{"formula": "diffusion of the Co vacancy along the Σ5 (310)[001] symmetric tilt grain boundary in fluorite CoSi2", "xc": "DFT-r2SCAN", "remark": "not checked against measurements", "E_seg relative to the same defect in bulk CoSi2 (negative = bound) [eV]": -1.35}
{"formula": "diffusion of the Si self-interstitial along the coincidence interface of Si-terminated CoSi2(111) with β-Si3N4(0001)", "case": "domain-matched at 4:1 surface unit cells, 0° twist, Si3N4 carrying strains of -1.2% and -1.2%", "xc": "DFT-r2SCAN", "remark": "this method missed its lab check; an idealized interface; the defect's lowest form includes an antisite, and might come apart", "E_seg relative to the same defect in bulk CoSi2 (negative = bound) [eV]": -0.67}